1. Si5C3SnGe (Cm): SCAN (remark: doubtful: it includes the strain energy of another functional's geometry) enthalpy of formation 0.26 eV/atom
2. BN (P-6m2), isolated sheet, 1L: vdW-DF-cx enthalpy of formation -1.28 eV/atom
3. ZrO2 (Pca2_1): GGA-PBEsol enthalpy of formation -3.55 eV/atom [measured: ZrO2 (phase not stated): formation enthalpy = -1097 kJ/mol, or -3.79 eV/atom (298 K)]
4. SnZrS4 (C2/m), isolated sheet, 1L: LDA (remark: doubtful: it includes the strain energy of another functional's geometry) enthalpy of formation -0.97 eV/atom
5. ordered Al0.375Ga0.625Te0.25Se0.25S0.5 (P1): SevenNet-l3i5 (machine-learned potential) enthalpy of formation -0.55 eV/atom
6. WGeSi (Cm): r²SCAN enthalpy of formation -0.07 eV/atom
7. ordered Hg2Sn0.5Ge0.5Se4 (C2): GGA-PBE enthalpy of formation -0.25 eV/atom
8. TeSe (C2): PET-MAD-S 1.6+D3(BJ) (machine-learned potential) enthalpy of formation -0.02 eV/atom
9. GaCuSSe (Cc): GGA-PBEsol enthalpy of formation -0.53 eV/atom
10. beta-GaAlO3 (C2/m): SevenNet-l3i5 (machine-learned potential) enthalpy of formation -2.44 eV/atom
11. Mo2BiCsO8 (P-3m1): GGA-PBEsol enthalpy of formation -1.98 eV/atom
12. Bi2SrO4, isolated sheet: SevenNet-l3i5 (machine-learned potential) enthalpy of formation -1.72 eV/atom
13. SnTiGe4O12 (C2): SevenNet-l3i5 (machine-learned potential) enthalpy of formation -1.83 eV/atom
14. ordered VTa0.5Nb0.5As2Br2, isolated sheet: SevenNet-0 (machine-learned potential) enthalpy of formation -0.52 eV/atom
15. ordered AgAsS1.5TeSe0.5 (Cm): LDA enthalpy of formation 0.02 eV/atom
16. AlIn5N2As3Sb (P1): GGA-PBEsol (remark: doubtful: it includes the strain energy of another functional's geometry) enthalpy of formation -0.06 eV/atom
17. corundum-type In2O3: PBEsol+D3(BJ) (remark: doubtful: it includes the strain energy of another functional's geometry) enthalpy of formation -1.72 eV/atom [measured: formation enthalpy = -925.92 kJ/mol (α, 298 K)]
18. chalcopyrite CdSiAs2 (I-42d): PET-MAD-S 1.6+D3(BJ) (machine-learned potential) enthalpy of formation -0.19 eV/atom [measured: formation enthalpy = -74.5 kJ/mol]
19. NbZrHfVO8 (I-4): LAK (remark: doubtful: it includes the strain energy of another functional's geometry) enthalpy of formation -3.38 eV/atom
20. ordered Sc0.5In0.5N (P4/mmm): rev-vdW-DF2 (remark: doubtful: it includes the strain energy of another functional's geometry) enthalpy of formation -0.92 eV/atom
21. spinel Ni2GeO4: LDA (remark: doubtful) enthalpy of formation -1.32 eV/atom
22. NiPtCoFe3 (P3m1): LDA enthalpy of formation -0.01 eV/atom
23. Fe3CoNi3 (Imm2): GGA-PBEsol enthalpy of formation 0.01 eV/atom
24. ZnCdHg2S3Se (Pmm2): PBEsol+D3(BJ) (remark: doubtful: it includes the strain energy of another functional's geometry) enthalpy of formation -0.43 eV/atom
25. Ba2BiSbO4Cl2 (Amm2): r²SCAN (remark: doubtful: it includes the strain energy of another functional's geometry) enthalpy of formation -2.31 eV/atom
26. MoTiSi2 (P2_1/m): optB88-vdW enthalpy of formation -0.41 eV/atom
27. HfSiO4 (P21/c): GGA-PBEsol (remark: doubtful: it includes the strain energy of another functional's geometry) enthalpy of formation -3.07 eV/atom [measured: HfSiO4 (hafnon (zircon structure), I41/amd): formation enthalpy = -2050.6 kJ/mol (298 K, drop solution calorimetry)]
28. B2 AlFe: GGA-PBEsol enthalpy of formation -0.36 eV/atom [measured: formation enthalpy = -0.26 eV/atom (B2)]
29. Ga2InScO6 (R3): r²SCAN enthalpy of formation -2.45 eV/atom
30. AlCoNi (F-43m): GGA-PBE enthalpy of formation 0.07 eV/atom
31. ordered Sn0.5Ge0.5Sb2Te4 (C2/m), isolated sheet, 1L: rev-vdW-DF2 enthalpy of formation -0.10 eV/atom
32. SnHfSe2Te2 (Pm), isolated sheet, 1L: PET-OMat-S (machine-learned potential) (remark: doubtful: it includes the strain energy of another functional's geometry) enthalpy of formation -0.64 eV/atom